Simulation summary

According to HSEsol, the (010) surface of Co2Hf3Ge4 (space group C2/m) (4.0 Å film) (remark: doubtful: it includes the strain energy of another functional's geometry) has a surface energy of 1.81 J/m2.

According to PET-MAD-S 1.6 (machine-learned potential), the (100) surface of La2Ir2Cu (space group Immm) (4.3 Å film) has a surface energy of 1.10 J/m2.

At the r2SCAN+SOC level, the (111) surface of RhSn2 (space group Fm-3m) (10.9 Å film) (remark: doubtful: it includes the strain energy of another functional's geometry) shows a surface energy of 0.80 J/m2.

According to r2SCAN, the (110) surface of K2NaCrF6 (space group Fm-3m) (11.7 Å film) has a surface energy of 0.54 J/m2.

According to LDA, the (100) surface of B1 Ca1 Ir1 (space group #12) (film 10.4 angstroms in thickness) (remark: doubtful: it includes the strain energy of another functional's geometry) has a surface energy of 2.07 J/m2.

According to SevenNet-0 (machine-learned potential), the (11-20) surface of Cd2 Pb2 Se5 Sn1 (space group #166) (film 8.4 angstroms in thickness) has a surface energy of 0.15 J/m2.

At the HSE06 level, the (10-11) surface of Ca1 O3 Ti1 (space group #148) (film 17.4 angstroms in thickness) shows a surface energy of 0.96 J/m2.

At the rev-vdW-DF2 level, the (110) surface of BaCa3Ge2 (space group Pmc21) (8.6 Å film) (remark: doubtful: it includes the strain energy of another functional's geometry) shows a surface energy of 0.75 J/m2.

At the HSE06 level, the (001) surface of Fe1 Ge2 Na1 O6 (space group #15) (film 10.5 angstroms in thickness) (remark: not the ground state) shows a surface energy of 1.15 J/m2.

According to r2SCAN, the (110) surface of WAs (space group I41md) (4.7 Å film) has a surface energy of 1.06 J/m2.

At the r2SCAN level, the (100) surface of Ir2 Mo1 Ti3 (space group #65) (film 10.9 angstroms in thickness) shows a surface energy of 2.62 J/m2.

At the PBEsol+U level, the (100) surface of NbVO5 (space group P4/nmm) (16.9 Å film) (remark: doubtful: it includes the strain energy of another functional's geometry) shows a surface energy of 0.74 J/m2.

According to PET-OMat-S (machine-learned potential), the (11-20) surface of Cd2 S3 Te1 Zn2 (space group #160) (film 10.1 angstroms in thickness) has a surface energy of 0.12 J/m2.

According to PBEsol, the (100) surface of Pd2 Si1 Y1 (space group #62) (film 7.3 angstroms in thickness) has a surface energy of 1.86 J/m2.

At the r2SCAN+SOC level, the (100) surface of Ir5 Ru1 (space group #65) (film 5.7 angstroms in thickness) (remark: doubtful: it includes the strain energy of another functional's geometry) shows a surface energy of 3.19 J/m2.

At the MEAM (force field) level, the (100) surface of Al4 Fe3 (space group #139) (film 5.9 angstroms in thickness) shows a surface energy of 1.68 J/m2.

According to LDA, the (100) surface of In1 Pd2 Y2 (space group #127) (film 15.3 angstroms in thickness) (remark: doubtful: it includes the strain energy of another functional's geometry) has a surface energy of 1.55 J/m2.

At the PET-MAD-S 1.6 (machine-learned potential) level, the (110) surface of Be1 Se2 Zn1 (space group #31) (film 10.2 angstroms in thickness) shows a surface energy of 0.92 J/m2.

According to PBEsol, the (100) surface of Cu5Al2Si (space group I4/mmm) (3.8 Å film) has a surface energy of 1.47 J/m2.

At the r2SCAN level, the (100) surface of Cr1 F8 Mn2 Sr1 (space group #65) (film 10.5 angstroms in thickness) (remark: not the ground state) shows a surface energy of 0.44 J/m2.

According to N12, the (11-20) surface of Fe1 Mn1 (space group #187) (film 7.3 angstroms in thickness) (remark: doubtful: it includes the strain energy of another functional's geometry) has a surface energy of 3.36 J/m2.

At the MACE-MPA-0 (machine-learned potential) level, the (110) surface of Nb3 Ni2 (space group #139) (film 6.8 angstroms in thickness) shows a surface energy of 2.04 J/m2.

At the HSE06 level, the (001) surface of Hf1 Sc1 Zr2 (space group #62) (film 12.8 angstroms in thickness) (remark: doubtful: it includes the strain energy of another functional's geometry) shows a surface energy of 1.86 J/m2.

According to HSE06, the (101) surface of Ni1 Ti2 (space group #140) (film 13.2 angstroms in thickness) (remark: doubtful: it includes the strain energy of another functional's geometry) has a surface energy of 2.10 J/m2.

According to PBEsol, the (110) surface of wolframite-type ScTaO4 (film 7.3 angstroms in thickness) has a surface energy of 1.39 J/m2.

According to LDA, the (11-20) surface of Ti2Mo3 (space group R-3m) (11.0 Å film) (remark: doubtful: it includes the strain energy of another functional's geometry) has a surface energy of 2.80 J/m2.

According to PET-OMat-S (machine-learned potential), the (101) surface of Mg2 Rh2 Zn1 (space group #127) (film 13.2 angstroms in thickness) has a surface energy of 1.49 J/m2.

According to PET-OMat-S (machine-learned potential), the (100) surface of CoPdNi (space group C2/m) (10.6 Å film) has a surface energy of 1.75 J/m2.

At the HISS level, the (010) surface of ZrMoGe (space group Pnma) (7.1 Å film) (remark: doubtful: it includes the strain energy of another functional's geometry) shows a surface energy of 2.56 J/m2.

At the r2SCAN level, the (100) surface of Cs2SnBrI3 (space group Immm) (14.4 Å film) (remark: doubtful: the k-mesh, or the interpolation on it, may be too coarse) shows a surface energy of 0.08 J/m2.

According to MACE-MPA-0 (machine-learned potential), the (110) surface of Fe1 Pd1 Pt4 (space group #123) (film 5.8 angstroms in thickness) has a surface energy of 2.00 J/m2.

At the LDA level, the (010) surface of S2 Se1 Te2 Zn5 (space group #8) (film 8.1 angstroms in thickness) (remark: doubtful: it includes the strain energy of another functional's geometry) shows a surface energy of 0.50 J/m2.